DFT results

Crystal & System & Theory & Remark & Thermodynamic threshold (T = 0 K) [eV] \\
\hline
gas-phase ion-pair formation e⁻ + PtMe(cod) → Pt(cod)⁺ + CH3⁻ + e⁻ & cod: 1,5-cyclooctadiene & r2SCAN-D4//ωB97X-D3(BJ) & not checked against measurements & 8.72 \\
dissociative ionization of gas-phase BrNO by electron impact to give NO⁺ + Br + 2e⁻ & - & CCSD(T)//ωB97X-D3(BJ) & not checked against measurements & 10.30 \\
the gas-phase dissociative electron attachment e⁻ + CF2I → CFI⁻ + F & - & r2SCAN-D4//ωB97X-D3(BJ) & not checked against measurements & 2.60 \\
gas-phase ion-pair dissociation e⁻ + (CF3)2CHOH → (CF3)2COH⁺ + H⁻ + e⁻ & parent molecule: hexafluoroisopropanol & B2GP-PLYP-D3(BJ)//ωB97X-D3(BJ) & not checked against measurements & 12.23 \\
the gas-phase dissociative ionization e⁻ + GeOBr → GeO + Br⁺ + 2 e⁻ & - & ωB97M-V//ωB97X-D3(BJ) & not checked against measurements & 12.49 \\
gas-phase dissociative ionization e⁻ + TeMe(vinyl) → TeMe + C2H3⁺ + 2 e⁻ & - & ωB97M-V//ωB97X-D3(BJ) & not checked against measurements & 11.04 \\
gas-phase dissociative ionization e⁻ + Si(NEt2)(OMe)2 → Si(OMe)2⁺ + NEt2 + 2 e⁻ & - & ωB97M-V//ωB97X-D3(BJ) & not checked against measurements & 10.33 \\
the gas-phase dissociative electron attachment e⁻ + BH2(NHMe) → BH2 + NHMe⁻ & - & PBE0-D3(BJ)//ωB97X-D3(BJ) & not checked against measurements & 5.47 \\
gas-phase dissociative ionization e⁻ + TaCl4(NHtBu) → TaCl4⁺ + NHtBu + 2 e⁻ & - & ωB97M-V//ωB97X-D3(BJ) & not checked against measurements & 10.64 \\
gas-phase dissociative ionization e⁻ + GeCl3(OiPr) → GeCl3⁺ + OiPr + 2 e⁻ & - & PBE0-D3(BJ)//ωB97X-D3(BJ) & not checked against measurements & 12.04 \\
dissociative electron capture by gaseous AlFBr2 to give AlFBr + Br⁻ & - & ωB97M-V//ωB97X-D3(BJ) & not checked against measurements & 0.98 \\
gas-phase dissociative ionization e⁻ + Nb(O)Me2 → NbMe2⁺ + O + 2 e⁻ & - & CCSD(T)//ωB97X-D3(BJ) & not checked against measurements; some of this molecule's thresholds have a large triples correction & 14.62 \\